Computed values

Compound, Symmetry, measured, Functional, Result
Mg₂La₂Ag₂Si₃Ge, "C2, #5", -, DFT-r2SCAN, ρ 5.614 g/cm3; mean nearest-neighbor separation 2.670 Å; a-axis length 6.108 Å; cell parameter along the b axis 11.09 Å; c 6.106 Å; lattice parameter β (conventional cell) 90.30 °
RbNaAsH, "P3m1, #156", -, DFT-r2SCAN, ρ 2.878 g/cm3; mean nearest-neighbor separation 2.287 Å; a-axis length 5.156 Å; c 4.622 Å; mean bond length between the Rb site and its 3 nearest neighbours 3.083 Å
InGa₃NAs₃, "Cm, #8", -, DFT-r2SCAN, ρ 5.610 g/cm3; mean nearest-neighbor separation 2.240 Å; a-axis length 13.03 Å; cell parameter along the b axis 3.871 Å; c 6.717 Å; lattice parameter β (conventional cell) 100.5 °
In3NPSb, P1, -, DFT-r2SCAN, ρ 5.810 g/cm3; mean nearest-neighbor separation 2.358 Å; average distance from Sb to its 4 nearest neighbors 2.794 Å
PbGe₇, "P3m1, #156", -, DFT-r2SCAN, ρ 5.959 g/cm3; mean nearest-neighbor separation 2.495 Å; a-axis length 4.108 Å; c 13.64 Å; mean bond length between the Pb site and its 4 nearest neighbours 2.655 Å
BaLuCuSe₃, "Cmcm, #63", -, DFT-HSE06, ρ 6.680 g/cm3; mean nearest-neighbor separation 2.657 Å; a-axis length 4.140 Å; cell parameter along the b axis 14.00 Å; c 10.51 Å; mean bond length between the Lu site and its 6 nearest neighbours 2.829 Å
Sr₅Mg₃Ge₄, "P4̄3m, #215", -, DFT-r2SCAN, ρ 3.566 g/cm3; mean nearest-neighbor separation 3.094 Å; a-axis length 7.200 Å; average distance from Mg to its 4 nearest neighbors 3.094 Å; average distance from Sr to its 4 nearest neighbors 3.133 Å
Lu₂SbO₂, "I4/mmm, #139", -, DFT-r2SCAN, ρ 9.084 g/cm3; mean nearest-neighbor separation 2.425 Å; a-axis length 3.761 Å; c 13.02 Å; mean bond length between the Lu site and its 4 nearest neighbours 2.173 Å
Zn₂As₂O₇, "C2/m, #12", -, DFT-PBEsol, ρ 5.007 g/cm3; c 4.800 Å; mean bond length between the Zn site and its 6 nearest neighbours 2.114 Å
SrCaPd₂Au₈, "Imm2, #44", -, DFT-PBEsol, ρ 13.35 g/cm3; mean nearest-neighbor separation 2.813 Å; a-axis length 5.502 Å; cell parameter along the b axis 9.060 Å; c 9.559 Å; average distance from Sr to its 18 nearest neighbors 3.449 Å
AlRhH₆, "R3̄m, #166", -, DFT-r2SCAN, ρ 4.207 g/cm3; mean nearest-neighbor separation 1.695 Å; a-axis length 4.031 Å; c 11.44 Å; mean bond length between the Al site and its 12 nearest neighbours 2.220 Å
LaScRh, P4/nmm, -, DFT-r2SCAN, ρ 6.637 g/cm3; mean nearest-neighbor separation 2.650 Å; a-axis length 4.696 Å; c 6.506 Å; mean bond length between the Rh site and its 5 nearest neighbours 2.725 Å
MgNbCo₂, "P4/mmm, #123", -, DFT-r2SCAN, ρ 6.730 g/cm3; mean nearest-neighbor separation 2.617 Å; a-axis length 3.051 Å; c 6.231 Å; mean bond length between the Co site and its 12 nearest neighbours 2.772 Å
BaBeSnO₄, "Cm, #8", -, DFT-r2SCAN, ρ 4.894 g/cm3; mean nearest-neighbor separation 1.808 Å; a-axis length 9.199 Å; cell parameter along the b axis 5.610 Å; c 5.263 Å; lattice parameter β (conventional cell) 124.7 °
Al3PAsSb, P3m1, -, DFT-r2SCAN, ρ 3.541 g/cm3; mean nearest-neighbor separation 2.451 Å; a-axis length 4.080 Å; c 10.04 Å; mean bond length between the Al site and its 4 nearest neighbours 2.505 Å
La₂AuNi₂, "Immm, #71", -, DFT-r2SCAN, ρ 9.405 g/cm3; mean nearest-neighbor separation 2.694 Å; a-axis length 4.427 Å; c 8.247 Å; mean bond length between the Au site and its 4 nearest neighbours 2.756 Å
Mg₂Ga₃, "R3̄m, #166", -, DFT-PBEsol, ρ 4.571 g/cm3; mean nearest-neighbor separation 2.796 Å; a-axis length 3.153 Å; c 32.63 Å; mean bond length between the Ga site and its 12 nearest neighbours 2.984 Å
PdGa₂, "Fm3̄m, #225", -, DFT-r2SCAN, ρ 7.874 g/cm3; mean nearest-neighbor separation 2.563 Å; a-axis length 5.919 Å; mean bond length between the Ga site and its 4 nearest neighbours 2.563 Å
Hf₂NbAs, "P4/mmm, #123", -, DFT-r2SCAN, ρ 11.55 g/cm3; mean nearest-neighbor separation 2.906 Å; a-axis length 3.515 Å; c 6.106 Å; mean bond length between the As site and its 10 nearest neighbours 2.927 Å
Ta2ZnGa3, R-3m, -, DFT-r2SCAN, ρ 11.74 g/cm3; mean nearest-neighbor separation 2.633 Å; a-axis length 5.080 Å; c 12.08 Å; mean bond length between the Ta site and its 16 nearest neighbours 2.982 Å
Ti3WIn2, P4/mmm, -, DFT-r2SCAN, ρ 8.587 g/cm3; mean nearest-neighbor separation 2.823 Å; a-axis length 3.266 Å; c 10.10 Å; mean bond length between the W site and its 8 nearest neighbours 2.710 Å
SnS₂, "Pbcn, #60", SnS2 (P-3m1): density 4.5 g/cm³ (288 to 298 K), DFT-r2SCAN, ρ 4.508 g/cm3; mean nearest-neighbor separation 2.528 Å; a-axis length 5.850 Å; cell parameter along the b axis 7.226 Å; c 6.373 Å; mean bond length between the S site and its 3 nearest neighbours 2.572 Å
AgIn₂BiS₂, "I4̄m2, #119", -, DFT-r2SCAN, ρ 5.863 g/cm3; mean nearest-neighbor separation 2.616 Å; a-axis length 4.379 Å; c 18.03 Å; mean bond length between the Bi site and its 4 nearest neighbours 2.844 Å
ordered Sn₂Se₁.₅S₁.₅, "P2/m, #10", -, r2SCAN+D3(BJ), ρ 5.465 g/cm3; mean nearest-neighbor separation 2.681 Å; a-axis length 6.787 Å; cell parameter along the b axis 3.918 Å; c 9.474 Å; lattice parameter β (conventional cell) 103.0 °